Computed values

Task: estimate the r2SCAN+rVV10 result for Ba2CaAg3Bi4 (space group P-4m2).
Answer: imaginary part of the dielectric constant due to interband transitions at 0.5 eV 17, imaginary part of the dielectric constant due to interband transitions at 0.75 eV 7.9, imaginary part of the dielectric constant due to interband transitions at 1 eV 7.3, imaginary part of the dielectric constant due to interband transitions at 1.25 eV 5.4, imaginary part of the dielectric constant due to interband transitions at 1.5 eV 6.5 and imaginary part of the dielectric constant due to interband transitions at 2 eV 14

Q: What does r2SCAN give for Ag7Zn2GaSn2 (space group Cmmm)?
A: The imaginary part of the dielectric constant due to interband transitions at 0.5 eV is 71, the imaginary part of the dielectric constant due to interband transitions at 0.75 eV is 77, the imaginary part of the dielectric constant due to interband transitions at 1 eV is 55, the imaginary part of the dielectric constant due to interband transitions at 1.25 eV is 34, the imaginary part of the dielectric constant due to interband transitions at 1.5 eV is 23 and the imaginary part of the dielectric constant due to interband transitions at 2 eV is 14.

Task: estimate the r2SCAN result for PtAu3Zn8 (space group Fmmm).
Answer: imaginary part of the dielectric constant due to interband transitions at 3 eV 5.8 and imaginary part of the dielectric constant due to interband transitions at 5 eV 4.4

Task: estimate the r2SCAN result for BaSrAu4 (space group Immm).
Answer: imaginary part of the dielectric constant due to interband transitions at 0.5 eV 37, imaginary part of the dielectric constant due to interband transitions at 0.75 eV 17, imaginary part of the dielectric constant due to interband transitions at 1 eV 8.7, imaginary part of the dielectric constant due to interband transitions at 1.25 eV 6.0, imaginary part of the dielectric constant due to interband transitions at 1.5 eV 8.5 and imaginary part of the dielectric constant due to interband transitions at 2 eV 14

Task: estimate the r2SCAN result for Y3Co4Al12 (space group P63/mmc).
Answer: imaginary part of the dielectric constant due to interband transitions at 0.5 eV 26, imaginary part of the dielectric constant due to interband transitions at 0.75 eV 25, imaginary part of the dielectric constant due to interband transitions at 1 eV 27, imaginary part of the dielectric constant due to interband transitions at 1.25 eV 30, imaginary part of the dielectric constant due to interband transitions at 1.5 eV 27 and imaginary part of the dielectric constant due to interband transitions at 2 eV 25

Task: estimate the r2SCAN result for WNiPt (space group Imm2).
Answer: imaginary part of the dielectric constant due to interband transitions at 0.5 eV 40, imaginary part of the dielectric constant due to interband transitions at 0.75 eV 36, imaginary part of the dielectric constant due to interband transitions at 1 eV 33, imaginary part of the dielectric constant due to interband transitions at 1.25 eV 34, imaginary part of the dielectric constant due to interband transitions at 1.5 eV 30 and imaginary part of the dielectric constant due to interband transitions at 2 eV 32

Task: estimate the r2SCAN result for Sc6Zn2In (space group Immm).
Answer: imaginary part of the dielectric constant due to interband transitions at 3 eV 9.1 and imaginary part of the dielectric constant due to interband transitions at 5 eV 6.7

Q: What does r2SCAN give for MnCoAlSi (space group Pmmm)?
A: The imaginary part of the dielectric constant due to interband transitions at 3 eV is 12 and the imaginary part of the dielectric constant due to interband transitions at 5 eV is 7.1.